Computed values

When H2O adsorbed on a full inhibitor layer of 1,3-dimethylimidazol-2-ylidene (bound by IMe → C5H7N2* + ½ H2; 3.4 per nm²) on bare Cu(111) (1.48 nm² cell) is calculated with optB88-vdW//r²SCAN+rVV10 (remark: r2SCAN+rVV10 missed its lab check on layers' densities and losses), the E<sub>ads</sub> of the molecule (negative = bound) is -0.47 eV.
We ran rev-vdW-DF2//r²SCAN+rVV10 on MoOF4 adsorbed on a full inhibitor layer of acetic acid (bound by AcOH + OH* → C2H3O2* + H2O; 5.4 per nm²) on amorphous Al2O3 with 7.2 OH per nm² (1.11 nm² cell) (remark: not checked against measurements; one patch of a glass that a learned potential made; the reference layer relaxed to a lower form; the slab has a lower form) and found that its E<sub>ads</sub> of the molecule (negative = bound) is -0.98 eV.
When MoO2Cl2 adsorbed on a full inhibitor layer of (dimethylamino)dimethyl(octyl)silane (bound by SiMe2(nOct)(NMe2) + H* → SiC10H23* + C2H7N; 2.8 per nm²) on amorphous SiO<sub>2</sub> with 4.1 OH/nm² (surface cell area 1.45 nm²) is calculated with rev-vdW-DF2//r²SCAN+rVV10 (remark: not checked against measurements; one patch of a glass that a learned potential made; the slab has a lower form), the E<sub>ads</sub> of the molecule (negative = bound) is -0.58 eV.
We ran r²SCAN+rVV10 on tetrakis(dimethylamido)hafnium adsorbed on a full inhibitor layer of (dimethylamino)trimethylsilane (bound by SiMe3(NMe2) → SiC5H14N* + ½ H2; 2.2 per nm²), less one molecule per cell, on bare Ru(10-10) (0.92 nm² cell) (remark: not checked against measurements; crowded by its periodic images; its electronic state is in doubt; r2SCAN+rVV10's magnetism here may be an artefact) and found that its E<sub>ads</sub> of the molecule (negative = bound) is -1.35 eV.
When H2 adsorbed on a full inhibitor layer of ethanol (bound by EtOH + OH* → C2H5O* + H2O; 4.5 per nm²) on hydroxylated monoclinic ZrO2(-111), with 4.5 bridging OH per nm² (1.33 nm² cell) is calculated with r²SCAN+rVV10 (remark: this method missed its lab check on layers' densities and losses), the E<sub>ads</sub> of the molecule (negative = bound) is -0.12 eV.
We ran r²SCAN+rVV10 on tricarbonyl(1,3-cyclohexadiene)ruthenium adsorbed on a full inhibitor layer of 3-hexyne (bound by hexyne → C6H9* + ½ H2; 2.8 per nm²) on TiN(100) (clean surface) (surface cell area 1.78 nm²) (remark: not checked against measurements) and found that its E<sub>ads</sub> of the molecule (negative = bound) is -0.58 eV.
We ran rev-vdW-DF2//r²SCAN+rVV10 on H2 adsorbed on amorphous TiO2 with 4.1 OH per nm², carrying the product of Ru(acac)2(CO)2 → Ru(acac)2(CO)* + CO (surface cell area 1.46 nm²) (remark: not checked against measurements; one patch of a glass that a learned potential made) and found that its E<sub>ads</sub> of the molecule (negative = bound) is -0.08 eV.
We ran RPBE//r²SCAN+rVV10 on H2O adsorbed on a full inhibitor layer of butanal (bound by butanal → C4H7O* + ½ H2; 5.4 per nm²) on bare Pt(111) (1.67 nm² cell) (remark: r2SCAN+rVV10 missed its lab check on layers' densities and losses) and found that its E<sub>ads</sub> of the molecule (negative = bound) is 0.54 eV.
When tetrakis(dimethylamido)molybdenum adsorbed on amorphous-like RuO<sub>2</sub> layer on Ru(0001) with 3.8 surface OH per nm² (modelling Ru's native oxide) (surface cell area 1.57 nm²) is calculated with r²SCAN+rVV10 (remark: not checked against measurements; includes a change of the surface's moments; includes a rearrangement of the surface; one patch of a glass that a learned potential made), the E<sub>ads</sub> of the molecule (negative = bound) is -3.82 eV.
We ran HSE06-D3(BJ)//r²SCAN+rVV10 on MoO2Cl2 adsorbed on a full inhibitor layer of aniline (bound by aniline + OH* → C6H6N* + H2O; 4.6 per nm²) on OH-terminated monoclinic HfO<sub>2</sub>(-111) (2.3 terminal and 2.3 bridging OH nm⁻²) (surface cell area 1.31 nm²) (remark: not checked against measurements) and found that its E<sub>ads</sub> of the molecule (negative = bound) is -0.41 eV.
When tris(dimethylamino)silane adsorbed on a full inhibitor layer of butanethiol (bound by BuSH → C4H9S* + ½ H2; 6.1 per nm²), less one molecule per cell, on clean W(110) surface (surface cell area 1.48 nm²) is calculated with r²SCAN+rVV10 (remark: not checked against measurements; the reference layer relaxed to a lower form), the E<sub>ads</sub> of the molecule (negative = bound) is -0.53 eV.
When dicarbonyl(cyclopentadienyl)cobalt adsorbed on clean Co(0001) surface (surface cell area 0.84 nm²) is calculated with RPBE//r²SCAN+rVV10 (remark: not checked against measurements), the E<sub>ads</sub> of the molecule (negative = bound) is -0.56 eV.
When MoO2Br2 adsorbed on bare TaN(100) (cubic, distorted) (surface cell area 1.54 nm²) is calculated with RPBE//r²SCAN+rVV10 (remark: not checked against measurements; its electronic state is in doubt; the ideal slab's distortion is peculiar to this cell), the E<sub>ads</sub> of the molecule (negative = bound) is -3.98 eV.
We ran HSE06-D3(BJ)//r²SCAN+rVV10 on tetrakis(dimethylamido)hafnium adsorbed on a full inhibitor layer of benzoic acid (bound by PhCOOH + NH2* → C7H5O2* + NH3; 4.3 per nm²) on amorphous Si<sub>3</sub>N<sub>4</sub> with surface densities of 4.3 NH<sub>2</sub> and 4.3 NH per nm² (surface cell area 1.16 nm²) (remark: not checked against measurements; one patch of a glass that a learned potential made; the slab has a lower form) and found that its E<sub>ads</sub> of the molecule (negative = bound) is -0.80 eV.
When H2 adsorbed on Si(100)-(2×1), with one H on each dimer atom, carrying the product of Mo(C6H6)2 → Mo(C6H6)* + C6H6 (1.18 nm² cell) is calculated with HSE06-D3(BJ)//r²SCAN+rVV10 (remark: not checked against measurements; a bond of the adsorbed molecule is much longer than in the gas; the precursor's own reaction is doubtful), the E<sub>ads</sub> of the molecule (negative = bound) is -0.85 eV.
When MoO2Cl2 adsorbed on a full inhibitor layer of butanethiol (bound by BuSH → C4H9S* + ½ H2; 5.7 per nm²) on clean Ir(111) surface (surface cell area 1.59 nm²) is calculated with rev-vdW-DF2//r²SCAN+rVV10 (remark: not checked against measurements), the E<sub>ads</sub> of the molecule (negative = bound) is -0.51 eV.